First-principles data

At the SevenNet-0 (machine-learned potential) level, TaNb5As2P4 in Imm2, no. 44 shows a shear modulus (Hill average) of 62.29 GPa, a Young's modulus (Hill average) of 167.1 GPa, a Poisson's ratio (Hill average) of 0.341, a longitudinal speed of sound in a polycrystal of 5.841 km/s, a transverse speed of sound in a polycrystal of 2.869 km/s and an elastic Debye temperature of 374.5 K.